{"formula": "In₃GaSe₃S", "sg": "#156", "xc": "optB88-vdW", "conduction-band effective mass [m₀]": 0.10}
{"formula": "YCl3", "sg": "P63/m", "case": "at 1 GPa", "xc": "rSCAN", "conduction-band effective mass [m₀]": 1.15}
{"formula": "NaBiTi₂O₆ (BNT)", "sg": "#12", "case": "-1% (100) biaxial strain", "xc": "DFT-PBE", "conduction-band effective mass [m₀]": 1.62}
{"formula": "HfSiC₂", "sg": "#156", "xc": "AM05", "conduction-band effective mass [m₀]": 0.80}
{"formula": "HfPtSi", "sg": "#216", "xc": "LAK", "conduction-band effective mass [m₀]": 1.13}
{"formula": "ScInAlN₃", "sg": "#156", "xc": "DFT-PBE", "conduction-band effective mass [m₀]": 0.54}
{"formula": "Sn3S4Se2", "sg": "P-3m1", "case": "-0.75% biaxial strain in the (0001) plane", "xc": "PBE+D3(BJ)", "conduction-band effective mass [m₀]": 0.36}
{"formula": "Y₂HfGeO₇", "sg": "#8", "case": "at a pressure of 7.5 GPa", "xc": "DFT (r2SCAN)", "conduction-band effective mass [m₀]": 0.61}
{"formula": "Sn₂GeSiO₈", "sg": "#35", "xc": "mBJ", "conduction-band effective mass [m₀]": 0.30}
{"formula": "cubic aluminum monophosphide", "case": "+2.4% uniaxial deformation along [110]", "xc": "DFT (LDA)", "remark": "doubtful: the result may have an error that comes from the set-up or the analysis", "conduction-band effective mass [m₀]": 0.34}
{"formula": "AlCl₃ (aluminium trichloride)", "sg": "#12", "case": "+2.4% (001) biaxial strain", "xc": "PBE+D3", "conduction-band effective mass [m₀]": 0.57}
{"formula": "rock-salt RbBr", "sg": "Fm-3m", "xc": "DFT (LDA)", "conduction-band effective mass [m₀]": 0.36}
{"formula": "BaMg2P2", "sg": "P-3m1", "case": "+2.25% biaxial strain in the (0001) plane, other dimensions held", "xc": "DFT-PBEsol", "conduction-band effective mass [m₀]": 0.38}
{"formula": "Li6PAs", "sg": "P-6m2", "case": "+1.5% biaxial strain in the (10-10) plane", "xc": "optB86b-vdW", "conduction-band effective mass [m₀]": 0.30}
{"formula": "Y₃Sc₂InN₆", "sg": "#156", "case": "-1% (0001) biaxial strain", "xc": "DFT-PBE", "conduction-band effective mass [m₀]": 0.30}
{"formula": "Ge₂In₂O₅", "sg": "#164", "xc": "DFT (LDA)", "remark": "doubtful: the gap is so narrow that the bands may be inverted", "conduction-band effective mass [m₀]": 0.14}